SbB2N3 [Fmm2], on the lattice of AlB2N3 by rev-vdW-DF2 -> average DOS within approximately ±0.2 eV of the Fermi level 0.349 states/eV per atom